Calculated properties

According to DFT-LDA, 1T-titanium ditelluride (No. 164) (+0.5% axial strain in the [1-100] direction) has a density of electronic states g(E) within roughly 0.2 eV on either side of the Fermi level of 0.515 states/eV per atom, a mean magnitude of the group velocity on the Fermi surface of 3.904 10⁵ m/s, an energy relative to the unstrained structure of 0.163 meV per atom and a σ_uniaxial (tensile > 0) of 0.388 GPa.
According to MACE-MPA-0 (machine-learned potential), CdAg6Al (No. 187) (remark: without LO-TO splitting) has a highest Γ-point phonon frequency of 176 cm-1.
According to r2SCAN meta-GGA, Ba3Zr2PbO9 (No. 164) has a unit-cell parameter a of 5.980 Å, a c-axis lattice parameter of 7.326 Å, a mass density of 6.921 g/cm^3, a mean nearest-neighbor separation of 2.274 Å, a shortest bond length from O to its first coordination sphere of 2.087 Å and a longest O bond length in the first coordination shell of 2.157 Å.
According to PET-OMat-S (machine-learned potential), Gd3MoO6 (No. 148) has a C44 of 51.39 GPa, a Poisson's ratio ν_H in the Hill approximation of 0.330, a polycrystalline longitudinal sound velocity of 5.303 km/s, a speed of sound (shear waves, polycrystal) of 2.672 km/s and a Debye temperature from elastic wave velocities of 360.8 K.
At the HSE06 hybrid DFT level, Zr2WTiSi4 (Pm) shows a computed VBM–CBM gap of 0.00 eV.
According to TM, Pd2Fe7 (No. 162) has a magnetic moment per atom of 2.23 Bohr magnetons per atom.
At the HSE06 hybrid DFT level, BaMgO2 (P4/mmm) shows a computed VBM–CBM gap of 1.37 eV.
According to r2SCAN meta-GGA, Ti3O (No. 65) (remark: without LO-TO splitting) has a highest Γ-point phonon frequency of 596 cm-1.
According to r2SCAN+D3(BJ), ScSeCl (No. 59) (remark: without LO-TO splitting) has a highest Γ-point phonon frequency of 325 cm-1.
According to r2SCAN meta-GGA, zinc monoarsenide (ZnAs) (No. 61) (at 16 GPa) has a longest As bond length in the first coordination shell of 2.543 Å and a relative change in volume ΔV/V_0 of -14.30 %.
According to GGA-PBEsol, Hf3Sc5In (No. 44) has a density of electronic states g(E) within roughly 0.4 eV on either side of the Fermi level of 1.382 states/eV per atom, a G_H of 37.21 GPa, a polycrystalline Young's modulus (Hill) of 96.18 GPa, a frequency of the highest optical mode at Γ in the computed cell of 210.0 cm-1, a formation energy referenced to the I4/mmm phases of Sc8In and Hf8In of 40.87 meV per atom and a Poisson's ratio ν_H in the Hill approximation of 0.292.
According to r2SCAN meta-GGA, Ba2Au2Sn (Immm) (+1.5% biaxial strain in the (100) plane) has a computed VBM–CBM gap of 0.00 eV.